Within ωB97M-V/C-PCM//B3LYP-D4, aqueous-phase scission of the germanium–oxygen bond in GeH2(SiH3)-OH (a molecular model for SiGe) by the HF2⁻ ion (associative pathway, 3 additional explicit waters, etchant concentration 1 mol/L) (remark: this method missed its lab check) is found to have a Gibbs energy barrier at 25 °C (largest rise from the reactants or any minimum reached first) of 60.5 kJ/mol and a log10 of the Eyring rate per bond in s⁻¹ (25 °C, 1 mol/L of etchant) of 2.2.
Within PBE0-D3(BJ)/SMD//B3LYP-D4, Si-N bond scission by aqueous H3PO4 in Si(NHSiH3)(OH)2-NHSiH3 (a model cluster for Si3N4) (associative pathway, 3 additional explicit waters, etchant concentration 1 mol/L) (remark: this method missed its lab check; ωB97M-V's Si-N barriers are far below those from measured etch rates) is found to have a Gibbs energy barrier at 25 °C (largest rise from the reactants or any minimum reached first) of 41.2 kJ/mol and a log10 of the Eyring rate per bond in s⁻¹ (25 °C, 1 mol/L of etchant) of 5.6.
the Zn-O cleavage step in wet etching of In, Ga, Zn or Sn oxide (e.g. IGZO or ITO) with aqueous HCl (cluster model Zn(OH)(H2O)2-OZn(OH)(H2O)2) (3 extra explicit H2O, [preassociated etchant] = 1 M, via initial coordination of the entering group to the metal) was studied in PBE0-D3(BJ)/SMD//B3LYP-D4 (remark: this method missed its lab check; the metal has fewer neighbors than in many solids, so may react far more easily than its film; the metal may hold too few waters; ωB97M-V's barriers on metals are below measured ones; forms with a further bridge, which can be much lower, were left out), where its Gibbs energy barrier at 25 °C (largest rise from the reactants or any minimum reached first) equals 46.7 kJ/mol and its log10 of the Eyring rate per bond in s⁻¹ (25 °C, 1 mol/L of preassociated etchant) equals 4.6.
Within ωB97M-V/C-PCM//B3LYP-D4, the aqueous cleavage of the Si-N bond of Si(NH2)2-NH in the ring Si(NH2)2NH(SiH2NH) (a cluster model of silicon nitride) by HF (3 further explicit waters, etchant at 1 mol/L, associative path) (remark: this method missed its lab check; probably overstates the barrier, as another protonated group would leave first; ωB97M-V's Si-N barriers are far below those from measured etch rates) is found to have a Gibbs energy barrier at 25 °C (largest rise from the reactants or any minimum reached first) of 21.0 kJ/mol and a log10 of the Eyring rate per bond in s⁻¹ (25 °C, 1 mol/L of etchant) of 9.1.
the aqueous Ga–P oxidation reaction between H2O2 and the Ga(OH)2(H2O)–PH2 molecular cluster model of GaP (microsolvated by 3 additional H2O, etchant at 1 M, multistep oxidative route, not the lowest identified) was studied in r2SCAN-D4/SMD//B3LYP-D4 (remark: this method missed its lab check; the metal has fewer neighbors than in many solids, so may react far more easily than its film; the metal may hold too few waters; ωB97M-V's barriers on metals are below measured ones), where its Gibbs energy barrier at 25 °C (largest rise from the reactants or any minimum reached first) equals 67.5 kJ/mol.
Within r2SCAN-D4/SMD//B3LYP-D4, the aqueous oxidation of the Si-H bond of Si(SiH3)(PH2)(OH)-H (a cluster model of silicon with phosphorus) by peracetic acid (with 3 extra water molecules treated explicitly, 1 mol L⁻¹ etchant, oxidation via a multistep mechanism) (remark: this method missed its lab check) is found to have a Gibbs energy barrier at 25 °C (largest rise from the reactants or any minimum reached first) of 62.1 kJ/mol and a log10 of the Eyring rate per bond in s⁻¹ (25 °C, 1 mol/L of etchant) of 1.9.
the silicon nitride wet-etch step in which aqueous F⁻ with NH4⁺ breaks the Si-N bond of the model cluster Si(NH2)3-NH2 (1 M pre-complexed etchant, +3 explicit H2O, associative route) was studied in LC-ωPBE-D3(BJ)/SMD//B3LYP-D4 (remark: this method missed its lab check; ωB97M-V's Si-N barriers are far below those from measured etch rates), where its Gibbs energy barrier at 25 °C (largest rise from the reactants or any minimum reached first) equals 41.2 kJ/mol and its log10 of the Eyring rate per bond in s⁻¹ (25 °C, 1 mol/L of preassociated etchant) equals 5.6.
the aqueous cleavage of the Si-O bond of Si(CH3)3-OSi(OH)3 (a cluster model of a silylated oxide or low-k film) by HF with acetic acid (1 M pre-complexed etchant, +3 explicit H2O, associative route) was studied in ωB97M-V/SMD//B3LYP-D4 (remark: this method missed its lab check), where its Gibbs energy barrier at 25 °C (largest rise from the reactants or any minimum reached first) equals 92.0 kJ/mol and its log10 of the Eyring rate per bond in s⁻¹ (25 °C, 1 mol/L of preassociated etchant) equals -3.3.